## bare Rh(111) slab, surface Rh atom (bonded to 9 Rh, and to F of the adsorbate; level with the adsorbate-free surface's top heavy atom; one of 3 alike) beside adsorbed atomic F, coverage 1.01 per nm²
r²SCAN ΔSCF on r²SCAN+rVV10 geometries results
remark: its lab check passed, but had no case like this
core-level Rh 3d5/2 binding energy (from the Fermi level, calibrated to one measured line): 306.84 eV
core-level Rh 3d5/2 binding-energy shift (relative to the substrate's own line): -0.38 eV
initial-state part of the Rh 3d5/2 shift (relative to the substrate's own line): -0.39 eV
final-state (screening) part of the Rh 3d5/2 shift (relative to the substrate's own line): 0.01 eV